First-principles data

- C4H10N14O3 (space group P-1, No. 2): r²SCAN+rVV10 shifted to the HSE06 gap photon energy hν at the 1 per micron onset of direct absorption 3.56 eV, calculated energy difference ΔE (absorption onset minus band gap) 0.09 eV, photon energy hν at the 10 per micron onset of direct absorption 4.55 eV, α at 589 nm (direct transitions only) 0.00 per μm, maximum theoretical PV efficiency for a 0.5-micrometer-thick absorber (direct absorption only) 0.9 %
- C6H3Ag2ClO4S (space group P21/c): r²SCAN+rVV10 shifted to the HSE06 gap photon energy hν at the 1 per micron onset of direct absorption 3.64 eV, calculated energy difference ΔE (absorption onset minus band gap) 0.53 eV, photon energy hν at the 10 per micron onset of direct absorption 4.18 eV, α at 589 nm (direct transitions only) 0.00 per μm, maximum theoretical PV efficiency for a 0.5-micrometer-thick absorber (direct absorption only) 1.0 %
- SrPbSiS4 (space group P21/m): r²SCAN+rVV10 shifted to the HSE06 gap photon energy hν at the 1 per micron onset of direct absorption 3.39 eV, calculated energy difference ΔE (absorption onset minus band gap) 0.33 eV, photon energy hν at the 10 per micron onset of direct absorption 3.70 eV, α at 589 nm (direct transitions only) 0.00 per μm, maximum theoretical PV efficiency for a 0.5-micrometer-thick absorber (direct absorption only) 2.0 %
- HgCdZnF6 (space group P-31c, No. 163): r²SCAN shifted to the HSE06 gap photon energy hν at the 1 per micron onset of direct absorption 4.87 eV, calculated energy difference ΔE (absorption onset minus band gap) 0.81 eV, photon energy hν at the 10 per micron onset of direct absorption 5.96 eV, α at 589 nm (direct transitions only) 0.00 per μm, maximum theoretical PV efficiency for a 0.5-micrometer-thick absorber (direct absorption only) 0.0 %